{"formula": "isolated neutral Al–Br diatomic system", "case": "ΔE = E_pair − ΣE_atom, lowest electronic state identified", "xc": "scalar-relativistic Hartree-Fock", "remark": "not checked against measurements", "energy relative to the separated atoms at R = 1.8 Å [eV]": -0.454, "energy relative to the separated atoms at R = 2 Å [eV]": -2.663}
{"formula": "gaseous W(O)H4", "xc": "PBE0-D3(BJ)", "W-O bond distance, center to ligand [Å]": 1.665, "r_min(W–H), centre to ligand [Å]": 1.679, "longest W-H bond length, centre to ligand [Å]": 1.764, "IAO partial charge of the central W atom [e]": 1.16, "net Bader charge on the W center [e]": 2.09}
{"formula": "Hf0.5Zr0.5O2 (Pca2₁) doped with Ge at 6.25% of the cation sublattice", "case": "in-plane cell vectors of the polar phase's (111) plane scaled by -1% biaxial strain, own orientation of lowest energy, one special quasi-random Hf15Zr15Ge2O64 cell", "xc": "HSE06 on r2SCAN+rVV10 geometries", "remark": "not checked against measurements", "theoretical band gap (counting any defect levels) [eV]": 5.57}
{"formula": "clean Co(0001)", "case": "ordered monolayer of the alkyne C6H10 (R-C≡CH → RCC* + ½ H2, R = butyl), coverage 5.44 molecules nm⁻², 2 per surface cell", "xc": "optB88-vdW on rev-vdW-DF2 geometries", "remark": "not checked against measurements", "SAM formation energy per molecule vs the unfunctionalized surface and gas-phase precursor (negative if exothermic) [eV]": -2.14}
{"formula": "an isolated pair of neutral Ar and Y atoms", "case": "lowest electronic state found, relative to the separate atoms", "xc": "scalar-relativistic LDA", "remark": "not checked against measurements", "energy relative to the separated atoms at R = 0.25 Å [eV]": 7674.3, "energy relative to the separated atoms at R = 0.3 Å [eV]": 5028.5, "energy relative to the separated atoms at R = 0.35 Å [eV]": 3497.9, "energy relative to the separated atoms at R = 0.4 Å [eV]": 2499.3, "energy relative to the separated atoms at R = 0.45 Å [eV]": 1776.0, "energy relative to the separated atoms at R = 0.5 Å [eV]": 1294.9}
{"formula": "gaseous HfCl3(NHMe)", "case": "name: trichloro(methylamido)hafnium", "xc": "binary-encounter-Bethe (BEB) theory on Hartree-Fock orbitals with an ωB97M-V threshold", "remark": "not checked against measurements; Hartree-Fock's electronic state may differ from DFT's", "total ionization cross section at an incident electron energy of 70 eV [Å²]": 17.4, "total ionization cross section at an incident electron energy of 100 eV [Å²]": 16.9, "total ionization cross section at an incident electron energy of 200 eV [Å²]": 13.4, "total ionization cross section at an incident electron energy of 500 eV [Å²]": 7.80, "total ionization cross section at an incident electron energy of 1000 eV [Å²]": 4.72}
{"formula": "*CH3C(CH)O → *CH3CCH + *O on the Al/Rh-terminated RhAl(110) facet", "xc": "RPBE//rev-vdW-DF2", "energy barrier for the surface reaction from the adsorbed initial state [eV]": 0.96}
{"formula": "germanium-I", "case": "substitutional iron", "xc": "HSE06 hybrid DFT", "remark": "a further charge may be stable; this method missed its lab check", "highest stable charge q [e]": 0.00}